- Al2 Cu1 (space group I4/mcm), iodine interstitial migration, migration through the Al site with I kicking out its occupant, in the [001] direction of maximum diffusivity, 1 bar I2 atmosphere, extrapolated from infinite dilution without compound formation: PBEsol + harmonic transition-state theory on rescaled r2SCAN geometries and vibrations (remark: not checked against measurements; the small cell strains the interstitial, raising its energy; the small cell strains the saddle, raising its energy; the whole cell distorts at a saddle, so it may depend much on the cell's size; one saddle of the network is mostly a move of host atoms, with an assumed prefactor) log₁₀[Φ/(atoms m⁻¹ s⁻¹)] at 100 °C -45.5, log₁₀[Φ/(atoms m⁻¹ s⁻¹)] at 400 °C -17.3, log₁₀[Φ/(atoms m⁻¹ s⁻¹)] at 800 °C -4.2
- Rh (space group Fm-3m), sulfur interstitial migration, P_H₂S = P_H₂ = 1 bar, hypothetical dilute solution with compound formation suppressed: PBEsol + harmonic transition-state theory on rescaled r2SCAN geometries and vibrations (remark: not checked against measurements; the small cell strains the saddle, raising its energy) log₁₀[Φ/(atoms m⁻¹ s⁻¹)] at 100 °C -36.2, log₁₀[Φ/(atoms m⁻¹ s⁻¹)] at 400 °C -11.3, log₁₀[Φ/(atoms m⁻¹ s⁻¹)] at 800 °C 0.4
- Si2 Ti1 (space group Fddd), chlorine interstitial migration, in its equilibrium configuration Cl kicks out a host Si and occupies its site, along the fastest diffusion direction [001] (a shortest, c longest), Cl₂ pressure of 1 bar, assuming a dilute solution and no compound formation: PBEsol + harmonic transition-state theory on rescaled r2SCAN geometries and vibrations (remark: not checked against measurements) log₁₀[Φ/(atoms m⁻¹ s⁻¹)] at 100 °C -44.1, log₁₀[Φ/(atoms m⁻¹ s⁻¹)] at 400 °C -16.8, log₁₀[Φ/(atoms m⁻¹ s⁻¹)] at 800 °C -4.2
- Si1 Ti1 (space group Pnma), oxygen interstitial migration, H₂O/H₂ atmosphere with 1 bar of each gas, along the fastest direction [010], extrapolated from the dilute regime assuming no compound forms: PBEsol + harmonic transition-state theory on rescaled r2SCAN geometries and vibrations (remark: not checked against measurements) log₁₀[Φ/(atoms m⁻¹ s⁻¹)] at 100 °C -5.2, log₁₀[Φ/(atoms m⁻¹ s⁻¹)] at 400 °C 6.0, log₁₀[Φ/(atoms m⁻¹ s⁻¹)] at 800 °C 11.4
- Ir1 O2 (space group P4₂/mnm), fluorine interstitial migration, parallel to [001] (fastest direction), F₂ pressure of 1 bar, dilute-solution approximation, ignoring compound precipitation: RPBE + harmonic transition-state theory on rescaled r2SCAN geometries and vibrations (remark: not checked against measurements) log₁₀[Φ/(atoms m⁻¹ s⁻¹)] at 100 °C -17.8, log₁₀[Φ/(atoms m⁻¹ s⁻¹)] at 400 °C -1.7, log₁₀[Φ/(atoms m⁻¹ s⁻¹)] at 800 °C 5.8
- Co (space group Fm-3m), fluorine interstitial migration, ferromagnetic phase, in F₂ at P = 1 bar, infinite-dilution behavior and no compound precipitation assumed: RPBE + harmonic transition-state theory (remark: not checked against measurements) log₁₀[Φ/(atoms m⁻¹ s⁻¹)] at 100 °C -8.1, log₁₀[Φ/(atoms m⁻¹ s⁻¹)] at 400 °C 3.6, log₁₀[Φ/(atoms m⁻¹ s⁻¹)] at 800 °C 9.1
- Al1 Ni3 (space group Pm-3m), oxygen interstitial migration, O₂ pressure of 1 bar, dilute limit assumed, compound phases excluded: PBEsol + harmonic transition-state theory on rescaled r2SCAN geometries and vibrations (remark: not checked against measurements; run without spin, though r2SCAN would give the crystal moments; beyond the dilute limit, so only a formal value) log₁₀[Φ/(atoms m⁻¹ s⁻¹)] at 100 °C 10.8, log₁₀[Φ/(atoms m⁻¹ s⁻¹)] at 400 °C 13.9
- NiAl (space group Pm-3m), Cl migration by the interstitial mechanism, under 1 bar of Cl2, as if the solution stayed dilute and no compound formed: r2SCAN + harmonic transition-state theory (remark: not checked against measurements; the small cell strains the interstitial, raising its energy; the small cell strains the saddle, raising its energy) log₁₀[Φ/(atoms m⁻¹ s⁻¹)] at 100 °C -64.2, log₁₀[Φ/(atoms m⁻¹ s⁻¹)] at 400 °C -27.6, log₁₀[Φ/(atoms m⁻¹ s⁻¹)] at 800 °C -10.6
- RuAl (space group Pm-3m), N migration by the interstitial mechanism, under 1 bar of N2, as if the solution stayed dilute and no compound formed: RPBE + harmonic transition-state theory on rescaled r2SCAN geometries and vibrations (remark: not checked against measurements) log₁₀[Φ/(atoms m⁻¹ s⁻¹)] at 100 °C -18.5, log₁₀[Φ/(atoms m⁻¹ s⁻¹)] at 400 °C -2.2, log₁₀[Φ/(atoms m⁻¹ s⁻¹)] at 800 °C 5.5
- Al1 Ti1 (space group P4/mmm), fluorine interstitial migration, HF/H₂ atmosphere with 1 bar of each gas, along the fastest direction [001], extrapolated from the dilute regime assuming no compound forms: r2SCAN + harmonic transition-state theory (remark: not checked against measurements; run without spin, though r2SCAN would give the crystal moments) log₁₀[Φ/(atoms m⁻¹ s⁻¹)] at 100 °C -0.8, log₁₀[Φ/(atoms m⁻¹ s⁻¹)] at 400 °C 7.7, log₁₀[Φ/(atoms m⁻¹ s⁻¹)] at 800 °C 11.6
- N1 Ti1 (space group Fm-3m), fluorine interstitial migration, P_HF = P_H₂ = 1 bar, hypothetical dilute solution with compound formation suppressed: PBEsol + harmonic transition-state theory on rescaled r2SCAN geometries and vibrations (remark: not checked against measurements) log₁₀[Φ/(atoms m⁻¹ s⁻¹)] at 100 °C -72.4, log₁₀[Φ/(atoms m⁻¹ s⁻¹)] at 400 °C -32.2, log₁₀[Φ/(atoms m⁻¹ s⁻¹)] at 800 °C -13.4
- Ni1 Si1 (space group Pnma), chlorine interstitial migration, Cl on the Si site with that atom kicked out in the ground state, along the fastest diffusion direction, [010], at 1 bar Cl₂, assuming a dilute solution and no compound formation: r2SCAN + harmonic transition-state theory (remark: not checked against measurements; the small cell strains the interstitial, raising its energy; the small cell strains the saddle, raising its energy; one saddle of the network is mostly a move of host atoms, with an assumed prefactor; an unconverged hop may be higher; a lower path may have been missed; reaching this path from the most stable site may cost more) log₁₀[Φ/(atoms m⁻¹ s⁻¹)] at 100 °C -67.8, log₁₀[Φ/(atoms m⁻¹ s⁻¹)] at 400 °C -29.6, log₁₀[Φ/(atoms m⁻¹ s⁻¹)] at 800 °C -11.9
- W (space group Im-3m), B migration by the interstitial mechanism, under 1 bar each of B2H6 and H2, as if the solution stayed dilute and no compound formed: RPBE + harmonic transition-state theory on rescaled r2SCAN geometries and vibrations (remark: the same calculation in r2SCAN missed its lab check on diffusivities) log₁₀[Φ/(atoms m⁻¹ s⁻¹)] at 100 °C -20.7, log₁₀[Φ/(atoms m⁻¹ s⁻¹)] at 400 °C 0.8, log₁₀[Φ/(atoms m⁻¹ s⁻¹)] at 800 °C 10.9
- Al3 Sc1 (space group Pm-3m), iodine interstitial migration, at rest I takes a site of Al and pushes that atom out, under 1 bar of I2, as if the solution stayed dilute and no compound formed: r2SCAN + harmonic transition-state theory (remark: not checked against measurements; the small cell strains the interstitial, raising its energy; the small cell strains the saddle, raising its energy) log₁₀[Φ/(atoms m⁻¹ s⁻¹)] at 100 °C -75.9, log₁₀[Φ/(atoms m⁻¹ s⁻¹)] at 400 °C -34.3, log₁₀[Φ/(atoms m⁻¹ s⁻¹)] at 800 °C -14.9
- Ti (space group P6₃/mmc), boron interstitial migration, in the (001) plane, along the fastest direction, B₂H₆ and H₂ at 1 bar each, hypothetical dilute solid solution with no compound phases: RPBE + harmonic transition-state theory on rescaled r2SCAN geometries and vibrations (remark: the same calculation in r2SCAN missed its lab check on diffusivities; beyond the dilute limit, so only a formal value) log₁₀[Φ/(atoms m⁻¹ s⁻¹)] at 100 °C 16.9, log₁₀[Φ/(atoms m⁻¹ s⁻¹)] at 400 °C 22.0, log₁₀[Φ/(atoms m⁻¹ s⁻¹)] at 800 °C 24.4
- TiAl3 (space group I4/mmm), C migration by the interstitial mechanism, in the fastest direction, nearly isotropic, under 1 bar each of CH4 and H2, as if the solution stayed dilute and no compound formed: r2SCAN+rVV10 + harmonic transition-state theory on rescaled r2SCAN geometries and vibrations (remark: not checked against measurements) log₁₀[Φ/(atoms m⁻¹ s⁻¹)] at 100 °C -17.9, log₁₀[Φ/(atoms m⁻¹ s⁻¹)] at 400 °C 2.6